First-principles data

When a neutral lanthanum-on-gallium antisite defect (12-fold site) in tetragonal LaAuGa5 (P4/mmm) (28-site supercell, all Δμ = 0 relative to the elemental phases) is calculated with PBEsol, the defect formation enthalpy ΔH_f is -1.46 eV.
When the (100) surface of CaRuGa2 (Pnma) (3.7 Å film) is calculated with HSE06 (remark: doubtful: it includes the strain energy of another functional's geometry), the specific surface energy is 1.24 J/m2.
We ran PBEsol on a (001) film of TiPt4 (about 14 Å thick (on the ordered crystal's own axes), with Au for the outermost Pt) and found that its electron work function is 5.34 eV.
We ran PET-OMat-S (machine-learned potential) on tetragonal LaTa2Ir2 (I4/mmm) and found that its incompressibility is 146 GPa.
We ran PBEsol on rhombohedral MgMnIn4S8 (R3m) (remark: doubtful) and found that its DOS within ~0.4 eV of E_F is 0.122 states/eV per atom and its spin polarization near the Fermi level is 67.26 %.
We ran PET-MAD-S 1.6 (machine-learned potential) on rhombohedral In3GaP2Sb2 (R3m) (remark: without LO-TO splitting) and found that its highest phonon wavenumber at q = 0 (without LO–TO splitting) is 343 1/cm.
When the (11-20) surface of MgScPd4Sn2 (R-3m) (9.1 Å film) is calculated with r2SCAN, the electron work function is 4.09 eV.
We ran PET-OMAD-S (machine-learned potential) on orthorhombic In4GaTe4Se (Imm2) (remark: without LO-TO splitting) and found that its highest phonon wavenumber at q = 0 (without LO–TO splitting) is 132 1/cm.
When the (010) surface of PtNi3Si4 (P21/m) (8.5 Å film) is calculated with HSE06, the electron work function is 4.73 eV.
We ran HSE06 on a neutral interstitial nitrogen atom in monoclinic Sr4Ca3Au2 (C2/m) (27-site supercell, all Δμ = 0 relative to the elemental phases) (remark: doubtful: it includes the strain energy of another functional's geometry) and found that its defect formation enthalpy ΔH_f is -1.28 eV.
When the (0 1 0) face of monoclinic CrCo5 (Cm) (4.9 Å slab) is calculated with PBEsol, the avg. NN distance r_NN is 2.306 Å, the distance between the top and bottom atomic planes of the slab is 3.573 Å and the closest atom–atom distance is 2.131 Å.
When the neutral nickel vacancy (13-fold site) in hexagonal Ni6Zn2Ge (P-62m) (supercell size: 27 atoms) is calculated with SOGGA, the DOS within ~0.4 eV of E_F is 0.901 states/eV per atom.
We ran HISS on the (010) surface of SrZrSe3 (Pnma) (5.9 Å film) and found that its ionization energy is 6.76 eV.
When orthorhombic Y8ON3 (C222) is calculated with optPBE-vdW (remark: doubtful: it includes the strain energy of another functional's geometry), the E_form is -1.41 eV/atom.
We ran r2SCAN+rVV10 on the (1 0 0) face of orthorhombic ZrIrAs (Imm2) (4.1 Å slab) (remark: doubtful: it includes the strain energy of another functional's geometry) and found that its specific surface energy is 1.92 J/m2.
We ran r2SCAN on the (0 1 0) face of monoclinic Ga6PAs5 (Cm) (11.9 Å slab) and found that its computed band-gap energy is 1.22 eV.